Simulation summary

[LAK on r²SCAN geometries] amorphous Ga-Zn mixed oxide with a molar Ga-to-Zn ratio of 2:1, Ga atom (with a share of the trapped electrons; neighbours O at 1.85, 1.86 and 1.86 Å; nearest metal Ga at 2.41 Å; 3.45 Å from the defect) at interstitial H (charge -1; as a hydroxyl; nearest metals Ga at 2.3 Å, Zn at 2.5 Å, Ga at 2.7 Å, Zn at 2.8 Å and Ga at 2.9 Å) (remark: such values missed their lab check; a learned potential made the glass; metals trap two of the electrons): C_Q(⁷¹Ga) = 13.3 MHz, electric-field-gradient (EFG) asymmetry η = 0.77